Compound  System  Functional  Remark  Bulk-to-segregation-site energy difference for the solute, substitutional in bulk CoSi as reference (negative = exothermic segregation) [eV]
Al on the Co site at the coincidence interface between B20 CoSi(001) and Ti-terminated TiN(111)  Co replaced by a solute atom 1.9 Å from the interface, coverage one solute per 1.15 nm², 6 and 15 surface cells matched, relative rotation 0°, TiN strained 1.5% and -2.4%  r²SCAN  not checked against measurements; an idealized interface, with no sites tried inside the TiN; r2SCAN probably overstates its magnetism; the host has moments that may be an artifact; the interface was relaxed in a higher electronic state  -0.94
Si replacing Co at the coincidence-site interface joining the (001) face of B20 CoSi to the (110) face of body-centred cubic Ta  substituting on the most open Co site, one antisite atom per 1.15 nm², matched at 6:15 surface cells, rotated by 1°, Ta strained by 2.7% and -3.2%  r²SCAN  not checked against measurements; an idealized interface, with no sites tried inside the Ta; r2SCAN probably overstates its magnetism; the host has moments that may be an artifact; the interface was relaxed in a higher electronic state  -1.45